Calculated properties

interstitial H at the Σ5 (310)[001] symmetric tilt grain boundary in CsCl-type NiAl, 3.86 solute atoms per nm²; DFT (r2SCAN); shortest hydrogen-nickel distance 1.66 Å; segregation-induced normal expansion of the grain boundary, relative to the undecorated boundary 0.07 Å